With r2SCAN, we obtain for Ca on Ga's site at the threading mixed (a+c) dislocation in GaN (P63mc) (Burgers vector 1/3⟨11-23⟩, line along [0001], glide plane (1-100), lowest core structure found, one defect per 10.4 Å of line) a d_NN(Ca) at the dislocation core, q = -1 of 2.32 Å, a Löwdin atomic charge of Ca at the dislocation core (defect charge state -1) of 1.81 e, a distance of the lowest-energy site from the dislocation core centre, charge state -1 of 3.7 Å and an excess Voronoi cell volume in the defect-free core at its preferred segregation site (charge state -1) of 16.0 %. With r2SCAN, we obtain for calcium on the titanium sublattice at the γ_us configuration for (101̄0) slip by 1/3[1̄21̄0] in Ti (titanium) (P6₃/mmc) (remark: this method probably overstates the magnetism) a nearest-neighbor distance of Ca on the site nearest the fault plane of 2.80 Å and a shortest bond length of Ca in the bulk-like region away from the fault of 2.984 Å.